DFT results

crystal  symmetry  functional  result
BaSrAl₄O₈  Imm2, orthorhombic  r²SCAN  abs(CQ) for Sr 34.2 MHz; highest zero-field quadrupole resonance frequency of the Sr nuclei 5.33 MHz; Al-site Vzz -0.62 ×10²¹ V/m²; electric field gradient asymmetry η at the aluminum nucleus 0.71; abs(CQ) for Al 2.21 MHz; highest zero-field quadrupole resonance frequency of the Al nuclei 0.613 MHz
Mg3Ni2Ge  Fd-3m  r²SCAN  abs(CQ) for Ni 11.8 MHz; highest zero-field quadrupole resonance frequency of the Ni nuclei 5.92 MHz; Ge-site Vzz -9.23 ×10²¹ V/m²; electric field gradient asymmetry η at the germanium nucleus 0.00; abs(CQ) for Ge 43.7 MHz; highest zero-field quadrupole resonance frequency of the Ge nuclei 7.29 MHz
Ba₄SrIn₂  R3̄m, rhombohedral  r²SCAN  abs(CQ) for In 26.0 MHz; highest zero-field quadrupole resonance frequency of the In nuclei 4.33 MHz
ScMgCu4Sn2  P4/mmm  r²SCAN  abs(CQ) for Mg 2.42 MHz; highest zero-field quadrupole resonance frequency of the Mg nuclei 0.726 MHz; Cu-site Vzz -1.14 ×10²¹ V/m²; electric field gradient asymmetry η at the copper nucleus 0.49; abs(CQ) for Cu 6.06 MHz; highest zero-field quadrupole resonance frequency of the Cu nuclei 3.15 MHz
Na₂BaCuV₂O₈  C2/c, monoclinic  r²SCAN+U  abs(CQ) for Ba 66.2 MHz; highest zero-field quadrupole resonance frequency of the Ba nuclei 33.1 MHz; Cu-site Vzz -16.6 ×10²¹ V/m²; electric field gradient asymmetry η at the copper nucleus 0.08; abs(CQ) for Cu 88.5 MHz; highest zero-field quadrupole resonance frequency of the Cu nuclei 44.3 MHz
SrLa₂InO  P4/mmm, tetragonal  r²SCAN+rVV10  abs(CQ) for La 51.9 MHz; highest zero-field quadrupole resonance frequency of the La nuclei 11.0 MHz; In-site Vzz 0.52 ×10²¹ V/m²; electric field gradient asymmetry η at the indium nucleus 0.00; abs(CQ) for In 9.74 MHz; highest zero-field quadrupole resonance frequency of the In nuclei 1.62 MHz
Sc₂CrHfS₆  R3, rhombohedral  r²SCAN  abs(CQ) for Hf 688 MHz; highest zero-field quadrupole resonance frequency of the Hf nuclei 146 MHz
Y₅Al₂Bi₂  Cmce, orthorhombic  r²SCAN+rVV10  abs(CQ) for Bi 47.1 MHz; highest zero-field quadrupole resonance frequency of the Bi nuclei 7.85 MHz